DFT results

G0W0 from r2SCAN (with r2SCAN's spin-orbit coupling added) run on ferroelectric LiNbO3 finished: calculated Eg^dir (G0W0+SOC) = 5.41 eV, smallest vertical gap minus band gap by single-shot GW including spin-orbit effects = 0.08 eV
G0W0 from r2SCAN (with r2SCAN's spin-orbit coupling added) run on Tl2BeF4 (thallium beryllium fluoride) (P3) finished: calculated Eg^dir (G0W0+SOC) = 6.25 eV, smallest vertical gap minus band gap by single-shot GW including spin-orbit effects = 1.04 eV